r2SCAN meta-GGA gives a neutral gold vacancy (site 3 of 6) in SrAu10Zn2 (space group P-1, No. 2) (26-atom host supercell, chemical potentials taken from the elemental phases) a formation energy of 0.67 eV.

r2SCAN meta-GGA gives Ti substituting for Nb in Ta2NbSb (space group P42/mmc) (1 in 8) a substitution energy of -0.01 eV.

vdW-DF-cx gives a neutral magnesium vacancy in magnesium orthogermanate (space group Fddd, No. 70) (28-atom host supercell, chemical potentials taken from the elemental phases) (remark: doubtful: it includes the strain energy of another functional's geometry) a formation energy of 8.88 eV.

r2SCAN meta-GGA gives the (100) facet of RbLi2F3 (space group Immm, No. 71) (9.6 Å slab) a surface energy of 0.48 J/m2.

PET-OMat-S (machine-learned potential) gives KMgZn3Bi3 (space group R3m) an elastic Debye temperature of 134.3 K.

HSE06 hybrid DFT predicts that Ru2NiAl3 (space group P4/mmm, No. 123) (remark: doubtful: it includes the strain energy of another functional's geometry) has a formation energy of -0.85 eV/atom.

DFT (PBEsol) gives the (110) facet of Cs2TcBr6 (space group Fm-3m, No. 225) (11.1 Å slab) a density of states within about 0.2 eV of the Fermi level of 1.496 states/eV per atom.

DFT-LDA gives y-yttrium disilicate a calculated widest gap near the Fermi level of 5.248 eV and a calculated gap between filled and empty levels of 5.248 eV.